Simulation summary

Ti3NbCo8 in P-4m2, tetragonal (-2% [110] uniaxial strain) was studied in PET-OMat-S (machine-learned potential), where its volume equals 12.2 Å³/atom.
Within PET-OMat-S (machine-learned potential), AlSiGeTaO8 in I-4m2, tetragonal (-0.5% isotropic strain within the (001) plane) is found to have a volume of 10.3 Å³/atom.
KCr4F13 in I-4, tetragonal was studied in r2SCAN, where its largest spin moment on one atom equals 2.850 μB.
BaSrTi2O6 (BST50) in Amm2, orthorhombic ((001) in-plane biaxial strain of +3%, no out-of-plane cell relaxation) was studied in rigid-ion Morse (force field) (remark: doubtful), where its energy relative to the unstrained cell equals 23.08 meV/atom and its mean in-plane stress, positive in tension equals 9.129 GPa.
tetrataenite (NiFe) ((001) in-plane biaxial strain of -4.5%, no out-of-plane cell relaxation) was studied in PBEsol, where its density of states within about 0.2 eV of the Fermi level equals 0.719 states/eV per atom, its mean Fermi velocity equals 3.996 10⁵ m/s, its spin polarisation near the Fermi level equals -5.56 %, its largest spin moment on one atom equals 2.286 μB, its energy relative to the unstrained cell equals 70.58 meV/atom and its mean in-plane stress, positive in tension equals -26.58 GPa. In experiments on unstrained Fe0.5Ni0.5 (alloy, Fm-3m), the ordered moment is 2.6 μB (for Fe, neutron diffraction and magnetometry).
GeSi2 in P-3m1, trigonal was studied in PBEsol, where its volume equals 20.9 Å³/atom.
Within LDA, ZrWN2 in Pmm2 is found to have a density of 11.74 g/cm³, a mean distance to the nearest neighbour of 2.182 Å, a lattice constant a of 2.857 Å, a lattice constant b of 2.929 Å, a lattice constant c of 5.125 Å and a mean distance from the Zr site to its 6 nearest neighbours of 2.263 Å.
Within PBEsol, Ti4CN3 in Pmmm, orthorhombic (+4.5% isotropic strain within the (001) plane) is found to have a longest distance from Ti to its first shell of neighbours of 2.204 Å and a strain normal to the (001) plane of -2.397 %.
Within PBE, PtNi3 in R-3m, rhombohedral (ferromagnetic order) (remark: doubtful: it includes the strain energy of another functional's geometry) is found to have a formation energy of 0.04 eV/atom.
Within LDA, InGaAsSb in R3m, rhombohedral (-2% isotropic strain within the (0001) plane) is found to have a lattice constant a of 4.183 Å, a lattice constant c of 21.44 Å, a density of 5.846 g/cm³, a mean distance to the nearest neighbour of 2.564 Å, a shortest distance from In to its first shell of neighbours of 2.600 Å and a longest distance from In to its first shell of neighbours of 2.702 Å.
Within PBE, HfSe2 in I-42d is found to have an elastic constant C33 of 17.85 GPa, an elastic constant C44 of 6.19 GPa, a Poisson's ratio (Hill average) of 0.194, a longitudinal speed of sound in a polycrystal of 1.649 km/s, a transverse speed of sound in a polycrystal of 1.016 km/s and an elastic Debye temperature of 101.4 K.
Within r2SCAN, Sb2Se in Cmce, orthorhombic (at 6 GPa) is found to have a density of states within about 0.4 eV of the Fermi level of 0.458 states/eV per atom.
rock-salt HfN in Fm-3m (+1.2% biaxial strain in the (001) plane) was studied in PBEsol (remark: without LO-TO splitting), where its highest zone-center phonon equals 523 cm-1.
Within PBEsol, Sr4MoFe3O12 in P4/mmm, tetragonal (-1.5% [100] uniaxial strain) is found to have a density of states within about 0.4 eV of the Fermi level of 0.308 states/eV per atom, a spin polarisation near the Fermi level of -32.70 %, a largest spin moment on one atom of 2.988 μB and a uniaxial stress, positive in tension of -2.444 GPa.
Within LDA+U, Sr2IrO4 (distrontium iridium tetroxide) in I4/mmm, tetragonal is found to have a density of states within about 0.2 eV of the Fermi level of 0.514 states/eV per atom.
Within r2SCAN, ordered Cd0.5Zn0.5Te in R3m, rhombohedral (remark: without LO-TO splitting) is found to have a highest zone-center phonon of 171 cm-1.